DFT results

1. InGaAsBi(11-20) slab in R3m, 6.6 Å film: PBEsol (remark: doubtful: the gap is so narrow that the bands may be crossed or inverted) calculated band-gap energy 0.1 eV
2. Fe3Co2Ni in P4/mmm, (110) surface, 6.1 Å film: PBE surface energy γ 2.1 J m-2
3. Al7GaAs8 in P-4m2, Si incorporated on the Al sublattice (site 3 of 3), 1 in 14: PBE+D3 (remark: doubtful) total magnetization of the cell 0.000 μ_B, largest local magnetic moment (spin contribution) 0.000 μ_B
4. fcc cobalt(111) slab, 14.2 Å film: RPBE surface energy γ 1.9 J m-2; vs observed: Co (Fm-3m): mean surface energy = 1.95 J/m² (solid at melting point)
5. nitratine (sodium nitrate) in R-3c, Ge incorporated on the N sublattice, 25% Ge: LDA total magnetization of the cell 0.996 μ_B, largest local magnetic moment (spin contribution) 0.279 μ_B
6. Cd4Te3Se in P-43m: PBE+D3(BJ) (remark: doubtful: it includes the strain energy of another functional's geometry) formation energy -0.4 eV/atom
7. BiRh2Zr2Sb in R3m: revPBE direction-averaged hole mass mh (harmonic mean) 0.408 m_0
8. HgCd2S2Se in P3m1, Mn incorporated on the Cd sublattice (next to 3 S and 1 Se), 1 in 8: r2SCAN a-axis length 4.215 Å, unit-cell parameter c 10.34 Å, average distance from the impurity site to the 4 nearest atoms 2.479 Å, relative variation of the volume per atom -1.256 %
9. PbSnO2 in P4/nmm, sheet, 5 layers: PBE+D3(BJ) cleavage energy Ecl 0.5 J m-2
10. MoN in I4/mmm, (110) surface, 8.0 Å film: PBEsol surface energy γ 2.0 J m-2
11. CoRuSi2, film, in (100) orientation,, about 9 Å thick, with Pt for the outermost Ru: r2SCAN magnetization M 0.2 μB/atom
12. ZnSn3O4 in Pmm2: SevenNet-l3i5+D3(BJ) (machine-learned potential) lowest optical phonon frequency at Γ (imaginary shown as negative) 66.83 cm-1
13. WGeSi in Amm2, neutral Si-on-Ge antisite defect (next to 2 Ge, 3 Si and 5 W), 24-atom cell, from the pure elements: PBE (remark: doubtful: it includes the strain energy of another functional's geometry) defect formation enthalpy ΔHf -0.8 eV
14. InSb3Se4TeS, sheet: PBEsol (remark: doubtful) E_vac − E_VBM 5.2 eV
15. chalcopyrite TlCuSe2(110) slab, 4.1 Å film: PBE calculated Eg (direct) 0.341 eV
16. GeC in P3m1, neutral Ge vacancy (site 4 of 5), 30-atom cell, C-rich: MACE-MPA-0 (machine-learned potential) defect formation enthalpy ΔHf 5.6 eV
17. Ni2Ta3Si in Fd-3m, neutral Ta-on-Ni antisite defect, 24-atom cell: PBEsol electronic DOS in a window of about ±0.4 eV centered on the Fermi energy 0.853 states/eV per atom
18. Ni2Co6Si3Ge in Pm: SCAN (remark: doubtful: it includes the strain energy of another functional's geometry) enthalpy of mixing ΔH_mix from the Pm end members Co3NiGe2 and Co3NiSi2 9.000 meV atom⁻¹
19. K2GeAs2 in C2/c, Se substituting for As, 1 in 12: PBE a-axis length 9.736 Å, b-axis lattice constant 13.50 Å, unit-cell parameter c 6.667 Å, average distance from the impurity site to the 2 nearest atoms 2.709 Å, relative variation of the volume per atom 0.248 %
20. Ba4RbCs3I12 in Pm: LDA (remark: doubtful: it includes the strain energy of another functional's geometry) enthalpy of mixing ΔH_mix from the Pnma end members CsBaI3 and RbBaI3 0.383 meV atom⁻¹
21. ZnLi in Cmmm: PBE average distance from Zn to its 12 nearest neighbors 2.806 Å
22. MnPSe3 (manganese phosphorus triselenide) in C2/m: rVV10 (remark: not the ground state) a-axis length 6.417 Å, b-axis lattice constant 11.11 Å, unit-cell parameter c 7.043 Å, theoretical density 4.473 g/cm³, mean NN distance 2.341 Å, lattice parameter β (conventional cell) 107.3 degrees
23. RbC2N3(010) slab in Pbcm, 9.8 Å film: PBEsol E_vac − E_VBM 6.2 eV
24. TiZr3O8 in I-42m: PBEsol static k value 43